Computed values

- monoclinic TaRhO4(001) surface (P2/c), d_slab = 7.7 Å: HSE12s calculated Eg (direct) 2.588 eV
- monoclinic TiZrTe3(010) surface (P21/m), d_slab = 7.6 Å: vdW-DF3-opt2 (remark: doubtful: the gap is so narrow that the bands may be crossed or inverted) calculated Eg (direct) 0.212 eV
- AcHO2 (P21/m), (010) surface, 12.2 Å film: HSEsol calculated Eg (direct) 3.966 eV
- AgHg2AlSe4 (I-42m), (100) surface, 15.0 Å film: DFT-HSE06 calculated Eg (direct) 1.630 eV
- orthorhombic GaIn4As2Sb3 (Imm2): HISS calculated Eg (direct) 0.370 eV
- rhombohedral LuCa2SbO6 (R-3): optPBE-vdW calculated Eg (direct) 4.155 eV
- monoclinic Al3InAs3Sb(010) surface (Cm), d_slab = 6.3 Å: mBEEF calculated Eg (direct) 0.712 eV
- trigonal SnB2O3F2 (P31m), atomically thin sheet, number of layers: 2: DFT-HSE06 calculated Eg (direct) 0.157 eV